Formula  Case  Functional  Remark  Mean initial-state Al 2p binding energy shift of 2 atoms at 2.7 Å from the defect centre, relative to the pristine crystal [eV]  Initial-state Al 2p core-level binding energy shift relative to the pristine crystal for an atom 3.4 Å from the defect center [eV]  Initial-state Al 2p core-level binding energy shift relative to the pristine crystal for an atom 3.6 Å from the defect center [eV]  Mean initial-state Al 2p binding energy shift of 2 atoms at 4.0 Å from the defect centre, relative to the pristine crystal [eV]  Mean initial-state Al 2p binding energy shift of 2 atoms at 4.3 Å from the defect centre, relative to the pristine crystal [eV]
wurtzite aluminium nitride  lithium–hafnium defect pair (Li(Al)–Hf(Al)), in the q = -1 charge state  r2SCAN meta-GGA  such values missed their lab check, which had only other elements  -0.59  -0.79  -0.34  -0.84  -0.79